Compound; Symmetry; Case; Functional; Remark; Result
bare Ru(0001) versus hydroxylated monoclinic ZrO2(-111), with 4.5 bridging OH per nm²; -; "initial uptake of bis(ethylcyclopentadienyl)ruthenium after the inhibitor 3-hexyne (100 Pa; a full layer wherever it stays), precursor at 10 Pa"; transition-state theory on optB88-vdW//r²SCAN+rVV10 (no better than guessing on published processes); "r2SCAN+rVV10 missed its lab check on sticking probabilities; first steps on ideal surfaces, not a film's selectivity; this approach missed its lab check on selectivity; uptake on Ru(0001) is rough; uptake on ZrO2 is rough"; "lg of the substrate-to-substrate uptake rate ratio, Ru(0001) divided by ZrO2, T = 150 °C -4.5; lg of the substrate-to-substrate uptake rate ratio, Ru(0001) divided by ZrO2, T = 250 °C -3.7; lg of the substrate-to-substrate uptake rate ratio, Ru(0001) divided by ZrO2, T = 350 °C -3.0"
amorphous SiO2 on β-Ga2O3(001); -; "Si atom (bonded to 4 O at 1.59 to 1.65 Å; 5.0 Å into the amorphous SiO2 from the interface) in a stack"; HSE06; one small model of the interface; ground-state IAO charge of Si 1.84 e
polar o-ZrO2 with 6.25% of the cations replaced by La and 1.56% of the O sites left vacant as compensation; -; (001) film at +1% biaxial strain, one quasi-random Zr30La2O63 cell, single domain, axis 1 the long one and 3 along the polarization as counted from fluorite; r2SCAN; not checked against measurements; out-of-plane d33,f of a substrate-clamped film -5.39 pm/V
single Ta atom on S-deficient freestanding monolayer 1H-WS2, one S atom removed from the top surface; -; -; HSE06+rVV10 on r²SCAN+rVV10 geometries; "not checked against measurements; from below, a trap on the path costs more to leave"; "penetration barrier from above, relative to the landing site 4.36 eV; out-of-plane diffusion barrier across the sheet from the bottom side, from the landing site 0.83 eV"
wurtzite OZn; P63mc, no. 186; C_Zn, charge +2, C relaxed off the site, no free-carrier scattering, averaged over directions; PBEsol (partly with r²SCAN force constants) + T-matrix and Boltzmann transport; "the same calculation in r2SCAN missed its lab check on dopants that give free carriers; the defect's scattering is probably a little low; rough, as an atom is too loosely held to be harmonic"; "defect concentration n_d that lowers κ_L by 10% at 300 K 1.8e+18 per cm³; defect concentration n_d that lowers κ_L by 50% at 300 K 3.5e+19 per cm³"
dissociative electron capture by gaseous SeO2F2 to give SeO2F⁻ and atomic fluorine; -; -; r²SCAN-D4//ωB97X-D3(BJ); not checked against measurements; thermochemical threshold at 0 K -0.87 eV
SiF2(a) → SiF(a) + F(a) on the Mo(110) facet; -; -; harmonic transition-state theory on r²SCAN+rVV10//rev-vdW-DF2; the same calculation in rev-vdW-DF2 missed its lab check on barriers; "log10(k_f/s⁻¹) at 200 °C 8.8; log10(k_f/s⁻¹) at 300 °C 9.5; log10(k_f/s⁻¹) at 400 °C 9.9; log10(k_rev/s⁻¹) at 300 °C, per site at unit coverages 4.8; log10 of the reactive sticking coefficient at 300 °C 0.0"
InGaZnO4 (amorphous, low density, 5.24 g/cm³); -; "O atom (neighbours Ga at 1.89 Å (which has 4 O), Ga at 1.96 Å (4 O), Ga at 2.01 Å (4 O); 1.77 Å from the defect) at an O vacancy (charge +2; the missing O was bonded to 2 Ga and 1 Zn; nearest metals Ga at 1.8 Å, Ga at 2.0 Å, Zn at 2.3 Å, Zn at 3.0 Å and Zn at 3.7 Å), 1 eV broadening, energy scale calibrated to ZnO's measured peak"; r²SCAN with a full core hole; "such values missed their lab check; a learned potential made the glass; includes a lasting rearrangement of the glass"; "leading-edge position of the O K-edge XAS at σ_abs = 0.25 Mb 532.39 eV; centroid energy of the O K-edge absorption spectrum between 528 and 548 eV 538.35 eV; position of the 1st of 2 absorption peaks at the O K edge 534.3 eV; O K-edge absorption peak energy (2nd of 2 peaks) 537.0 eV"
additional H atom in a-Cu50Zr50; -; mean over cells, without zero-point energy; RPBE on rescaled r²SCAN geometries; "the same calculation in r2SCAN missed its lab check on diffusion barriers; for H in metallic glasses such barriers are mostly above the measured ones; a learned potential made the glass"; "energy barrier to permeation per permeating atom measured from gas-phase H2 -0.16 eV; diffusion energy barrier 0.54 eV"
3C-SiC; F-43m; Cr on C's site, charge +1, 3 unpaired electrons, Cr relaxed off the site, like an interstitial beside a vacancy; r²SCAN + T-matrix; "not checked against measurements; the defect's scattering is probably a little low; a weak resonance can come from the cell's size; leaves out scattering by the defect's spin or reorientation"; resonance frequency for phonon scattering 4.2 THz
intermediate in the aqueous cleavage of the Si-H bond of Si(OSiH3)3-H (a cluster model of silicon's native oxide) by water (helped by H3PO4); -; "3 further explicit waters, etchant at 1 mol/L, associative path; at this point: adduct"; B3LYP-D4/C-PCM; -; Si–H(leaving group) distance 1.470 Å
C; Fd-3m, no. 227; Ga_C, with the pure elements as reservoirs; HSE06; not checked against measurements; "formation energy with the Fermi level at midgap 7.32 eV; defect charge state q (E_F at midgap) -1 e; defect formation energy ΔH_D,q (q = +1, E_F = E_V) 8.85 eV; defect formation energy ΔH_D,q (q = 0, E_F = E_V) 8.95 eV; defect formation energy ΔH_D,q (q = -1, E_F = E_V) 9.96 eV"
solid Ga(hmds)2(C7H13N)H (C7H13N has SMILES C1CN2CCC1CC2); -; molecular crystal, space group P-1, 2 formula units per primitive cell; r²SCAN+rVV10//rev-vdW-DF2; the same calculation in rev-vdW-DF2 missed its lab check on differences between like compounds; "sublimation energy excluding zero-point and thermal contributions 146.9 kJ mol⁻¹; sublimation enthalpy at 298 K, estimated as the static lattice energy magnitude minus 2RT 141.9 kJ mol⁻¹"
Cl-atom loss on electron ionization of gaseous SnCl2(OH) (products: SnCl(OH)⁺ + Cl + 2 e⁻); -; -; PBE0-D3(BJ)//ωB97X-D3(BJ); not checked against measurements; thermochemical threshold at 0 K 11.51 eV
NH3(ads) on clean Pt(111); -; coverage 0.94 per nm², intact; vdW-DF2; -; closest bonding distance of adsorbate N to surface Pt 2.21 Å
wurtzite GaN; P63mc, no. 186; Na_Ga, charge -2, no free-carrier scattering, 1e20 defects/cm³, averaged over directions; r²SCAN + T-matrix and Boltzmann transport; "this method missed its lab check on dopants that give free carriers; the defect's scattering is probably a little low"; κ_lat at 300 K with the defect modeled as a pure force-constant perturbation 115 W/mK
aqueous Si–H cleavage reaction between NH3 and Si(OSiH3)3-H (a molecular model of the native oxide layer on Si); -; 3 further explicit waters, etchant at 1 mol/L, an alternative to the lowest path found, associative path; ωB97M-V/SMD//B3LYP-D4; this method missed its lab check; Gibbs free energy barrier at 25 °C (largest rise from the reactants or any preceding minimum) 137.1 kJ mol⁻¹
H-containing amorphous SiOCN (11 at.% H, simulated as Si40O40N18C10H14); -; reaction Si-O + HF → Si-F + H-O of one molecule with one Si-O bond, at one 1.66 Å bond picked as typical, with the attacked Si bonded to 2 O, 1 N and 1 C, and the leaving O to 2 Si at an angle of 120° to the bond; rev-vdW-DF2 on r²SCAN+rVV10 geometries; "not checked against measurements; the glass is a bond-switching model"; pre-reactive complex energy relative to the separated reactants (free molecule and empty glass) -0.42 eV
a-In-Sn-Zn-O with an In:Sn:Zn atomic ratio of 3:1:2; -; -; r2SCAN; "a learned potential made the glass; not checked against measurements"; "fraction of Zn with CN = 3 3 %; fraction of Zn with CN = 4 61 %; fraction of Zn with CN = 5 33 %; fraction of Zn with CN = 6 2 %"
reaction CrOCl2(g) + e⁻ → CrOCl(g) + Cl⁻(g); -; -; B2GP-PLYP-D3(BJ)//ωB97X-D3(BJ); "not checked against measurements; spin-contaminated"; thermochemical threshold at 0 K 0.49 eV
SiO2 on the polar faces of 4H-SiC (model 2); -; "C dangling bond (backed by three Si) (charge -1; 0.8 Å into the 4H-SiC from the interface at the C face (000-1) of 4H-SiC; nearest its centre are C at 0.0 Å, Si at 1.8 Å and Si at 1.8 Å) in a stack"; PBEsol on HSE06 geometries; "atoms' shifts narrowly missed their lab check; one small model of the interface"; "defect-induced C 1s BE shift without final-state effects (mean of 4 atoms 3.1 Å from the defect center, higher signed value of the 2 site types there) -0.55 eV; mean initial-state O 1s core-level shift (CLS) in binding energy due to the defect for 2 atoms at 3.2 Å from its centre -0.53 eV"
methylated amorphous SiO2 (a model of SiOCH), with 2.8 Si-CH3 and 1.4 OH per nm²; -; reaction OH* + HexSH → C6H13S* + H2O (HexSH = hexanethiol), 1.45 nm² cell, gas at 10 Pa; transition-state theory on optB88-vdW//r²SCAN+rVV10; "not checked against measurements; one patch of a glass that a learned potential made; the slab may have a lower form"; "−k_B d ln k_des/d(1/T) of the gaseous product at 250 °C 0.29 eV; log10 of the rate coefficient for desorption of the gaseous product in s⁻¹ at 250 °C 11.6"
the reaction Rh(chd)* → Rh* + chd* on Rh(211); -; chd: 1,3-cyclohexadiene; RPBE//rev-vdW-DF2; this method puts whole depositions too far uphill; energy change of the surface reaction, each species adsorbed on its own -0.14 eV
I adsorbed on free-standing single-layer 2H-MoS2; -; -; rev-vdW-DF2; such values missed their lab check; "(0/1+) defect level above the top of the valence band 0.09 eV; (0/1+) defect level below the bottom of the conduction band 1.64 eV; (+1/0) transition level referenced to vacuum -6.07 eV; (1-/0) defect level above the top of the valence band 1.26 eV; (1-/0) defect level below the bottom of the conduction band 0.46 eV; (0/-1) transition level referenced to vacuum -4.90 eV"
initially bare amorphous Al2O3, after adsorbing 7.2 HCl per nm²; -; removal of one surface atom as H2O(g), 1.11 nm² cell; r²SCAN+rVV10; "not checked against measurements; a rebuilt layer, which a real surface needn't reach; an upper bound; one patch of a glass that a learned potential made"; energy required for removal at the least strongly held site found, any ligands being taken from the surface 1.47 eV
splitting of surface-bound SiI3N(C(CH3)(NCH3))(CH3) into surface-bound SiI2N(C(CH3)(NCH3))(CH3) and one I adatom on the CoSi2(111) slab terminated by silicon; -; -; RPBE//rev-vdW-DF2; "a lower, chelated state may have been missed; the reactant is unbound in this method, so this means little"; E_a from the adsorbed reactant 0.64 eV
clean (100) surface of TiN; -; reaction RuO4 → RuO2* + O* + O* (in which further bonds part too), 1.16 nm² cell, gas at 10 Pa; transition-state theory on r²SCAN+rVV10; "this method missed its lab check on sticking probabilities; a higher saddle may lie on the way; a structure isn't fully relaxed; other bonds change too"; log10 of the back-reaction rate constant in s⁻¹ at 250 °C 4.0
coherent rutile TiO2/GeO2 multilayer with periodic (100) stacking; -; 2 and 1 cation planes in turn, stress-free, space group Pnnm; r²SCAN+rVV10; not checked against measurements; "effective coordination number of Ge 6; maximum deviation of germanium from its ideal crystallographic position 0.00 Å; maximum deviation of oxygen from its ideal crystallographic position 0.07 Å"
clean (100) surface of germanium with buckled dimers in a p(2×2) arrangement; -; recoil ejection of Ge from the surface, kick along the outward normal to the Ge atom, which has 3 Ge-Ge bonds to the surface and is outermost, 1.28 nm² cell at 0 K; PBEsol on r²SCAN geometries; the same calculation in r2SCAN missed its lab check on differences between elements' cohesive energies; energy to remove a neutral Ge atom to infinity without relaxation 5.23 eV
MoSi2; I4/mmm; free-standing 1.17 nm thick (001) film, 9 atomic layers, both faces Si-terminated and cut 1.29 Å above the next Mo layer, with 9.7 F atoms/nm² adsorbed in an ordered layer on the top face; r2SCAN; not checked against measurements; surface binding energy per adsorbed F atom with respect to ½ F2 (negative if favourable, not ZPE-corrected) -4.54 eV
•Si≡Si3 defect near the SiO2/Si(001) interface; -; 0.7 Å into the Si from interface 2, total charge 0, reaction: Si-H → bare Si + H on a nearby anion; r²SCAN + transition-state theory with a kT/h prefactor; "one path at one site in one model; the same calculation in HSE06 missed its lab check"; "lg(k_f/s⁻¹), ZPE-corrected, at 125 °C -16.6; lg(k_f/s⁻¹), ZPE-corrected, at 400 °C -4.3"
Si vacancy on the Si/Zr-terminated (001) surface of C49 ZrSi2; -; ideal cut; RPBE; "not checked against measurements; this ideal face wouldn't be stable in equilibrium"; 300 °C effective formation energy referred to the bulk crystal at stoichiometry 0.84 eV